First-principles data

Task: estimate the r2SCAN+rVV10 result for Cs2AgScCl6 in Fm-3m.
Answer: density of states effective mass for electrons 24 m0, effective density of states in the conduction band at room temperature 2.9e+21 per cm³, energy distance from the lowest conduction band to the next 0.00 eV, hole mass 1.2 m0, hole DOS mass m_dh 9.0 m0 and VB effective density of states at room temperature 6.8e+20 per cm³

Q: What does r2SCAN+rVV10 give for K3HfS3 in C2/m?
A: The mean atomic volume is 29.7 Å^3/atom.